According to rVV10, Bi2Sb2SSeTe4 [Cm] has a mean atomic volume of 32 Å³ per atom. At the PET-MAD-S 1.6 (machine-learned potential) level, Zr3N2 [R-3m] (+1.2% uniaxial strain parallel to [1-100]) shows a lowest ω_opt(Γ) (< 0 if imaginary) of 115.3 cm^-1. At the DFT-LDA level, Zr2Ta2SiGe [Imma] shows a density of states N(E) averaged over approximately E_F ± 0.4 eV of 0.432 states/eV per atom. At the r2SCAN meta-GGA level, Ti7In [Fm-3m] shows a mean atomic volume of 18 Å³ per atom.